Simulation summary

(001) Sr<sub>3</sub>CuPtO<sub>6</sub> surface in No. 15, a half layer of O termination above a half layer of Pt, O, a half layer of O and Sr
functional: DFT-r2SCAN
moment within spheres of topmost atoms (Cu): 0.47 μB

V5Se4 in C2/m, (20-1) surface, ending in Se over V
functional: DFT-r2SCAN
moment within spheres of topmost atoms (V): 1.78 μB

(10-10) Mg<sub>2</sub>VO<sub>3</sub> surface in No. 164, MgO termination above VO
functional: r²SCAN+U
moment within spheres of topmost atoms (V): 1.48 μB

(10-11) C14 TiMn<sub>2</sub> surface, a half layer of Mn termination above TiMn
functional: DFT-r2SCAN
moment within spheres of topmost atoms (Mn): 3.96 μB
moment within spheres of topmost atoms (Ti): 1.19 μB

(111) La<sub>2</sub>CoGa<sub>6</sub> surface in No. 225, 3 Ga termination above La
functional: DFT-r2SCAN
moment within spheres of topmost atoms (Co): 1.23 μB

(101) SrCuV<sub>2</sub>O<sub>7</sub> surface in No. 62, 2 O termination above Cu (out of CuV), V (out of CuV), 2 O and 2 O
functional: DFT-r2SCAN
moment within spheres of topmost atoms (Cu): 0.59 μB

(0001) 1T-LiTiS<sub>2</sub> surface, a half layer of Li termination above S
functional: DFT-r2SCAN
moment within spheres of topmost atoms (Ti): 0.72 μB

(001) Cu<sub>2</sub>MgO<sub>3</sub> surface in No. 59, Mg termination above O and 2 Cu
functional: DFT-r2SCAN
moment within spheres of topmost atoms (Cu): 0.56 μB

Ba3CaIr2O9 in C2/c, (001) surface, ending in half a plane of BaO3 over Ir, BaO3, Ca, BaO3, Ir, BaO3 and Ir
functional: DFT-r2SCAN
moment within spheres of topmost atoms (Ir): 0.90 μB

ThCo2Sn2 in P4/nmm, (100) surface, ending in ThCo2Sn2 over ThCo2Sn2
functional: DFT-r2SCAN
moment within spheres of topmost atoms (Co): 1.65 μB

(100) FeNi<sub>8</sub> surface in No. 139, 3 Ni termination above FeNi<sub>2</sub>
functional: DFT-r2SCAN
moment within spheres of topmost atoms (Ni): 0.95 μB
moment within spheres of topmost atoms (Fe): 3.10 μB

FeIn(BO3)2 in R-3, (2-1-16) surface, ending in O over B, O, O, O, FeIn and O
functional: r²SCAN+U
moment within spheres of topmost atoms (Fe): 3.84 μB

(100) Ba<sub>4</sub>YCo<sub>3</sub>O<sub>12</sub> surface in No. 12, O termination above Ba
functional: DFT-r2SCAN
moment within spheres of topmost atoms (Co): 2.05 μB

(001) BiFe(SeO<sub>3</sub>)<sub>3</sub> surface in No. 19, Se termination above O
functional: r²SCAN+U
moment within spheres of topmost atoms (Fe): 3.78 μB

Ba2Cr3As2O2 in I4/mmm, (100) surface, ending in Ba2Cr3As2O2 over Ba2Cr3As2O2
functional: DFT-r2SCAN
moment within spheres of topmost atoms (Cr): 2.99 μB

(110) dittmarite-type NH<sub>4</sub>CoPO<sub>4</sub>·H<sub>2</sub>O surface, H termination above a half layer of H, O and O
functional: r²SCAN+U+rVV10
moment within spheres of topmost atoms (Co): 2.55 μB

(101) EuC<sub>2</sub> surface in No. 139, a half layer of Eu termination above C
functional: DFT-r2SCAN
moment within spheres of topmost atoms (Eu): 6.66 μB

(110) CaCuRhO<sub>4</sub> surface in No. 74, a half layer of Ca termination above 2 O
functional: DFT-r2SCAN
moment within spheres of topmost atoms (Cu): 0.51 μB

Mn(OH)Cl in Pnma, (101) surface, ending in Cl over Cl
functional: r²SCAN+U+rVV10
moment within spheres of topmost atoms (Mn): 4.19 μB

Sr2MnMoO6 in P21/c, (010) surface, ending in O over O
functional: r²SCAN+U
moment within spheres of topmost atoms (Mn): 3.91 μB

(01-12) Sr<sub>4</sub>IrO<sub>6</sub> surface in No. 167, a half layer of Sr termination above O
functional: DFT-r2SCAN
remark: The ionisation energy lies outside the usual range, so it may be wrong
moment within spheres of topmost atoms (Ir): 0.46 μB

Eu2Ge in Pnma, (100) surface, ending in Eu over Eu
functional: DFT-r2SCAN
moment within spheres of topmost atoms (Eu): 6.95 μB

SrIrO4 in C2/c, (001) surface, ending in O over O and SrIr
functional: DFT-r2SCAN
moment within spheres of topmost atoms (O): 0.24 μB
moment within spheres of topmost atoms (Ir): 0.21 μB

(112) Cr<sub>2</sub>SnTeO<sub>8</sub> surface in No. 65, 4 O termination above Cr<sub>2</sub>SnTe
functional: r²SCAN+U
moment within spheres of topmost atoms (Cr): 2.27 μB

(113) Co<sub>8</sub>Pt<sub>3</sub> surface in No. 12, Co<sub>8</sub>Pt<sub>3</sub> termination above Co<sub>8</sub>Pt<sub>3</sub>
functional: DFT-r2SCAN
moment within spheres of topmost atoms (Pt): 0.37 μB
moment within spheres of topmost atoms (Co): 2.10 μB

CoC4N6 in Pnnm, (110) surface, ending in N over 2 C
functional: DFT-r2SCAN
moment within spheres of topmost atoms (Co): 2.53 μB

(01-12) 1:2 ordered perovskite Ba<sub>3</sub>CoNb<sub>2</sub>O<sub>9</sub> surface, a half layer of O termination above BaNbO
functional: r²SCAN+U
moment within spheres of topmost atoms (Co): 2.58 μB

(01-12) CaMn(BO<sub>3</sub>)<sub>2</sub> surface in No. 148, a half layer of O termination above B, O, a half layer of O and CaMn
functional: r²SCAN+U
moment within spheres of topmost atoms (Mn): 2.71 μB

(001) CsTi<sub>2</sub>Cl<sub>7</sub> surface in No. 11, Cs (out of CsCl<sub>3</sub>) termination above 3 Cl (out of CsCl<sub>3</sub>) and Ti<sub>2</sub>Cl
functional: r²SCAN+U+rVV10
moment within spheres of topmost atoms (Ti): 0.79 μB

(10-11) BaMn<sub>2</sub>F<sub>6</sub> surface in No. 162, F termination above F and Mn
functional: r²SCAN+U
moment within spheres of topmost atoms (Mn): 4.11 μB

(001) DyCr<sub>2</sub>Si<sub>2</sub> surface in No. 139, a half layer of Dy termination above Si
functional: DFT-r2SCAN
remark: 4f moments left out
moment within spheres of topmost atoms (Cr): 2.90 μB

(010) Ca<sub>3</sub>CrN<sub>3</sub> surface in No. 63, Ca termination above Ca<sub>2</sub>N<sub>3</sub>
functional: DFT-r2SCAN
remark: The ionisation energy lies outside the usual range, so it may be wrong
moment within spheres of topmost atoms (Cr): 0.73 μB